organosilicate glass (SiCOH) with CH2 as a quarter of its bridges (modelled as Si32C16O48H32), reaction Si-C + H2 → Si-H + H-C of one molecule with one Si-C bond, at one 1.88 Å bond picked for a low transition state, with the attacked Si bonded to 1 O and 3 C, and the leaving C to 2 H and 2 Si at angles of 107°, 108° and 117° to the bond, before the molecule comes / r2SCAN+rVV10 (remark: the glass is a bond-switching model) / Bader charge of the attacked Si 2.91 e / Bader charge of the leaving C -1.46 e
cubic scandium oxide (No. 206), point defect Cu(i) / HSE (remark: a lower state may be missing; this method missed its lab check on levels) / zero phonon line (electron capture at charge +2) 3.82 eV / relaxation energy (electron capture at charge +2) 1.30 eV / mean phonon energy (electron capture at charge +2) 67 meV / lower bound on the Huang Rhys factor (electron capture at charge +2) 19.4 / classical barrier to nonradiative capture (electron capture at charge +2) 1.22 eV / emission peak if radiative (electron capture at charge +2) 2.52 eV
TiCl3* on N/Ti-terminated TiN(100) / RPBE//rev-vdW-DF2 (remark: the same calculation in rev-vdW-DF2 missed its lab check on binding energies) / harmonic free energy of adsorption at 10 Pa (200 °C) -0.40 eV / harmonic free energy of adsorption at 10 Pa (300 °C) -0.12 eV / harmonic free energy of adsorption at 10 Pa (400 °C) 0.16 eV
neutral B atom interacting with a neutral Rh atom in vacuum, lowest electronic state located, positive if the negative end points away from Rh / scalar-relativistic r2SCAN / dipole moment (0.9 Å apart) 1.68 D / dipole moment (1 Å apart) 2.46 D / dipole moment (1.1 Å apart) 2.80 D / dipole moment (1.2 Å apart) 2.98 D / dipole moment (1.3 Å apart) 3.08 D / dipole moment (1.4 Å apart) 3.13 D
Ge-H cleavage in GeH(GeH3)2-H by F⁻ (Ge cluster model, aqueous), 2 extra explicit H2O, [etchant] = 1 M, direct route, no adduct / B3LYP-D4/C-PCM (remark: this method missed its lab check; ωB97M-V's barriers for Ge and SiGe are far above those from measured etch rates) / Gibbs energy rise at 25 °C (between the two points that set ωB97M-V's barrier) 165.6 kJ/mol
amorphous indium zinc oxide with an atomic In:Zn ratio of 1:3, O atom (bonded to 4 Zn; 3.29 Å from the defect) at interstitial H (charge +1; as a hydroxyl; nearest metals Zn at 2.3 Å, Zn at 2.4 Å, Zn at 2.4 Å, Zn at 2.6 Å and Zn at 2.6 Å) / r²SCAN (remark: such values missed their lab check; a learned potential made the glass) / quadrupole coupling C_Q of ¹⁷O -1.31 MHz / field-gradient asymmetry η 0.81
Si adatom on the CrB-type ZrSi(010) surface with Si termination, without reconstruction, thermodynamically most stable termination / RPBE (remark: not checked against measurements) / effective formation energy (against the bulk, stoichiometric crystal at 300 °C) 0.46 eV
gas-phase reaction CH3OH → HCHO + H2 / r2SCAN-D4//PBE0-D3(BJ) (remark: not checked against measurements) / reaction enthalpy at 298 K 96.9 kJ/mol
fluorinated beta-Ga2O3(010), 11.6 F/nm², reaction Ga* + F* + SiH4(g) → GaH* + SiH3F(g) at a top Ga atom (originally bonded to 3 F and 2 O), 1.37 nm² surface cell / rev-vdW-DF2//r2SCAN+rVV10 (remark: not checked against measurements; a state may be metastable; the surface is metastable, as it has a lower form) / reaction energy of the ligand's uptake -0.50 eV
isolated P atom on suspended monolayer h-BN with one B monovacancy / HSE06-D3(BJ) on r2SCAN+rVV10 geometries (remark: barely checked against measurements) / binding energy (at its deepest site, against the free atom, positive if bound) 11.06 eV / energy relative to an adatom on the pristine sheet (at its deepest site) -10.89 eV
a-InGaZnO (In:Ga:Zn = 5:1:3), O atom (bonded to 3 In; 3.38 Å from the defect) at an O vacancy holding one H (charge -1; as H on metal; the missing O was bonded to 1 Ga and 2 Zn; nearest metals In at 1.6 Å, In at 1.8 Å, Zn at 1.9 Å, Zn at 3.5 Å and In at 3.6 Å) / r²SCAN (remark: not checked against measurements; a learned potential made the glass; it may ionize in a larger cell; metals trap two of the electrons, and in HSE06 such forms are almost never as stable as charge +1; without the cell's charged background, about 0.2 eV higher per unit of positive charge; with the core hole its sign may differ) / initial-state O 1s binding-energy shift (relative to its element's mean in the defect-free film) -0.49 eV / initial-state O 1s binding-energy shift (relative to the same atom without the defect) -0.07 eV
gaseous SiFI, name: fluoroiodosilylene / ωB97M-V//ωB97X-D3(BJ) / vertical ionization energy 9.61 eV / adiabatic ionization energy 9.47 eV
S at the coincidence interface of Ir(111) with bcc Ta(110), area per solute 0.77 nm², surface cell ratio 6:5, relative rotation 19.5°, residual Ta strain 0.8% / -1.3% / RPBE (remark: the same calculation in r2SCAN missed its lab check; an idealized interface, with no sites tried inside the Ta; the conductor would break within itself first) / Rice-Wang change in the work of separation per solute atom (negative if embrittling) (solute on the Ta fracture surface) -4.45 eV
wz-BeO with a cation-site Zn concentration of 8.33%, stress-free, Be44Zn4O48 SQS supercell, one configuration, monodomain / r2SCAN+rVV10 (remark: not checked against measurements) / piezoelectric constant e33 0.41 C/m² / piezoelectric constant e31 -0.24 C/m² / piezoelectric constant e15 -0.09 C/m² / piezoelectric constant e31,f of a clamped film -0.33 C/m²
pseudomorphically strained Pd thin film on an adsorbate-free cubic TaN(100) substrate, 1 ML thick / r2SCAN+rVV10 (remark: depends on the slab's thickness, as the crystal is unstable; includes a change of the substrate itself; a soft, vacancy-free slab, unlike the real crystal; the slab's layers can slide, which moves energies by 0.2 eV) / work function 4.79 eV / shortest distance from the first layer to substrate N 2.45 Å / Bader charge per atom of the first layer -0.42 e / magnitude of the top layer's Hirshfeld spin moment per atom 0.00 μB / top layer's d-band centre relative to the Fermi level -2.37 eV
Cu (Fm-3m), Ta on Cu's site at the top of the slip by 1/6[11-2] on (111) / r²SCAN (remark: not checked against measurements) / segregation energy (on the site nearest the fault plane, negative if bound) -0.049 eV / change in the fault energy per 1% of sites (estimated for a dilute random solution) -2.4 mJ/m²
polar orthorhombic (Pca21) ZrO2 with Ca on 3.12% of the cation sites and compensating vacancies on 1.56% of the O sites, (001) film at +3% biaxial strain, one quasi-random Zr31CaO63 cell / r2SCAN+rVV10 (remark: not checked against measurements) / calculated band gap (counting any defect levels) 3.9 eV
unsupported 2-cation-layer HfO2 (010) slab cleaved from the monoclinic P21/c phase, uncovered surfaces / r2SCAN+rVV10 (remark: not checked against measurements; it may have no barrier to the lower form; only metastable) / mean bond length of O bound to 2 cations (at the surface) 1.96 Å / mean Bader charge of O bound to 2 cations (at the surface) -1.21 e / mean bond length of O bound to 3 cations (at the surface) 2.07 Å / mean Bader charge of O bound to 3 cations (at the surface) -1.31 e / mean bond length of O bound to 4 cations (at the surface) 2.20 Å / mean Bader charge of O bound to 4 cations (at the surface) -1.36 e
InGaZnO4 (R3m) with Hf on 25% of the In sites (3.1×10²¹ cm⁻³), crystal with Ga and Zn in separate layers, periodic array of neutral dopants, at the undoped r2SCAN lattice, no spin-orbit coupling / r²SCAN (remark: not checked against measurements) / number of free electrons per dopant 1
the gas-phase dissociative electron attachment e⁻ + ZrO → Zr⁻ + O / ωB97M-V//ωB97X-D3(BJ) (remark: not checked against measurements; a ground state's spin is unsure; spin-contaminated; an atom's spin-orbit lowering may be too small) / thermochemical threshold energy at 0 K 7.31 eV
gaseous [BCl2(OMe)]2 / PBE0-D3(BJ) / dipole moment 0.87 D / HOMO energy -8.50 eV / calculated HOMO-LUMO gap 8.18 eV / zero-point energy 267.9 kJ/mol / standard entropy at 298 K 455 J/(mol K) / harmonic wavenumber of the strongest infrared band 874 cm-1
clean ruthenium (0001) surface, reaction Ru(cymene)(chd) → Ru(cymene)* + chd* (Ru(cymene)(chd) = (1,3-cyclohexadiene)(p-cymene)ruthenium) at a full inhibitor layer of acetylacetone (enol) (bound by Hacac → C5H7O2* + ½ H2; 2.5 per nm²), 1.57 nm² supercell, gas pressure 10 Pa / transition-state theory on optB88-vdW//r2SCAN+rVV10 (remark: not checked against measurements; from a constrained structure, not a true saddle; its electronic state is in doubt; the inhibitors move aside, over an unknown barrier; with estimated vibrations) / log10 of the rate constant of the reaction from the adsorbed state in s⁻¹ (250 °C) -21.0
added Cu atom in a-As2Se3, in the +1 charge state, mean over the most stable site of each cell / r²SCAN (remark: a learned potential made the glass; the guest binds to a flaw of the glass in some cells) / Bader charge of Cu 0.42 e / net spin moment 0 μB
dissociation of adsorbed COOH into adsorbed CO2 and H on the Al/Ir-terminated IrAl(110) surface / r2SCAN+rVV10//rev-vdW-DF2 (remark: the same calculation in rev-vdW-DF2 missed its lab check) / activation barrier from the adsorbed reactant 1.01 eV
a-InGaZnO (In:Ga:Zn = 2:1:2), In atom (bonded to 5 O; to 6 O without the defect; 2.40 Å from the defect) at an O vacancy (charge 0; the missing O was bonded to 3 In and 1 Ga; nearest metals Ga at 1.8 Å, In at 2.0 Å, In at 2.4 Å, In at 2.5 Å and Ga at 3.5 Å) / r²SCAN (remark: such values missed their lab check, which had only other elements; a learned potential made the glass) / quadrupole coupling C_Q of ¹¹⁵In -196 MHz / field-gradient asymmetry η 0.33
α-In2Se3 homobilayer in the AbBcA BaCcB configuration with both tetrahedrally coordinated sides at the outer surfaces, under -4% biaxial strain, stacking listed bottom to top, anions in uppercase / r2SCAN+rVV10 (remark: not checked against measurements; a layer's own planes slip at some shifts, so it may keep its form only by symmetry) / valence band maximum relative to the vacuum above (at 0.17 of the way from Γ to M) -4.933 eV / share of the valence band maximum on layer 1 from the bottom 55 % / share of the valence band maximum on layer 2 from the bottom 45 % / conduction band minimum relative to the vacuum above (at Γ) -3.911 eV / share of the conduction band minimum on layer 1 from the bottom 49 % / share of the conduction band minimum on layer 2 from the bottom 51 %
gaseous HOF, name: hypofluorous acid / ωB97M-V without VV10//ωB97X-D3(BJ) (remark: not checked against measurements) / mean static electronic polarizability 1.69 Å³
wurtzite Al0.83Sc0.17N with Ga on 33.3% of the cation sites, stress-free, one quasi-random Al24Ga16Sc8N48 cell, uniform polarization reversal through the layered hexagonal structure / HSE06 on r2SCAN+rVV10 geometries (remark: not checked against measurements) / switching barrier 250.4 meV per formula unit
ceria (CeO2) (No. 225), point defect As(O) / r2SCAN with HSE06 band edges (remark: r2SCAN misplaces the host's 4f levels; an unsure finite-size correction; the host's gap may be too narrow; this method missed its lab check) / transition level above valence band (+7/+5) 1.24 eV / transition level below conduction band (+7/+5) 2.39 eV / transition level above valence band (+5/+3) 2.42 eV / transition level below conduction band (+5/+3) 1.21 eV
gaseous MgCp(SMe)⁻, doublet, anion of: (cyclopentadienyl)(methanethiolato)magnesium / ωB97X-D3(BJ) / Hirshfeld charge on the Mg atom 0.11 e / Hirshfeld charge on the cyclopentadienyl ligand -0.56 e / Hirshfeld charge on the methanethiolato ligand -0.55 e / Hirshfeld spin population on the Mg atom 0.71 / Hirshfeld spin population on the cyclopentadienyl ligand 0.14 / Hirshfeld spin population on the methanethiolato ligand 0.15
aqueous cleavage of the Ge-S bond of Ge(OH)3-SGeH3 (a cluster model of sulfur-passivated germanium) by HCl, 3 additional explicit water molecules, 1 M preassociated etchant, associative pathway / ωB97M-V/SMD//B3LYP-D4 (remark: this method missed its lab check; in ωB97M-V/SMD it lies below a neighboring minimum, so is no barrier from that side) / Gibbs energy of the second transition state relative to the separated reactants (Ge-S breaks, 25 °C) 66.5 kJ/mol
tantalum substituted for silicon at the (112)[1-10] symmetrical tilt grain boundary in C11b-structured MoSi2, site of lowest segregation energy, one solute atom per 0.82 nm² / r²SCAN / shortest Ta-Si distance from the solute 2.60 Å / shortest Ta-Mo distance from the solute 2.76 Å / Bader charge of the Ta solute 1.09 e / Voronoi volume of the Ta solute 17.6 Å³